{"compound": "a-HfO2 (6.7 OH/nm²)", "system": "reaction Hf(NEtMe)4 → HfC12H32N4(H)* (in which the surface's O-H bond parts, with what it took from the surface in brackets; Hf(NEtMe)4 = tetrakis(ethylmethylamido)hafnium) at a full inhibitor layer of (dimethylamino)trimethylsilane (bound by SiMe3(NMe2) + H* → SiC3H9* + C2H7N; 2.5 per nm²), 1.19 nm² cell, gas at 10 Pa", "method": "transition-state theory on optB88-vdW//r2SCAN+rVV10", "remark": "not checked against measurements; a product has no bond to the surface, and might desorb; an unconfirmed saddle; one patch of a glass that a learned potential made; the product can fall back, so it assumes a further step that takes 1 s; with estimated vibrations", "log10(r_net / s⁻¹) per site at 150 °C, competing reactions neglected": -8.6, "log10(r_net / s⁻¹) per site at 250 °C, competing reactions neglected": -10.4, "log10(r_net / s⁻¹) per site at 350 °C, competing reactions neglected": -11.7}